First-principles data

PBEsol ΔSCF on HSE06 geometries run on Si4O5N2/Si(001) interface, N atom (bonded to 1 H at 1.05 Å and 3 Si at 1.84 to 1.89 Å; bonded to the added H; 0.1 Å into the amorphous Si4O5N2 from the interface) at interstitial H (charge +1; at the interface) in a stack (remark: atoms' shifts narrowly missed their lab check; one small model of the interface) finished: N 1s core-electron binding energy shift (ΔCEBE), zeroed at the interior average of the amorphous Si4O5N2 film without the defect = 1.45 eV, initial-state part of ΔE_B(N 1s) w.r.t. the mean E_B of interior sites in amorphous Si4O5N2 with the defect absent = 2.23 eV, core-hole relaxation contribution to the N 1s chemical shift vs. the defect-free a-Si4O5N2 interior average = -0.78 eV